First-principles data

## α-cristobalite SiO2(101) with 4.9 single silanols per nm², N atom (in C12H31GaN3; bonded to H, 2 C and Ga; donating an H bond to O) of reacted Ga(NEt2)3 (turned into C12H31GaN3 (with H from the slab, on O)), coverage 0.61 per nm²
r2SCAN ΔSCF on r2SCAN+rVV10 geometries results
remark: not checked against measurements; other products may be lower
core-level N 1s binding-energy shift (relative to N bonded to 2 C and Ga in gaseous Ga(NEt2)3): 2.72 eV
initial-state part of the N 1s shift (relative to N bonded to 2 C and Ga in gaseous Ga(NEt2)3): 2.94 eV
final-state (screening) part of the N 1s shift (relative to N bonded to 2 C and Ga in gaseous Ga(NEt2)3): -0.22 eV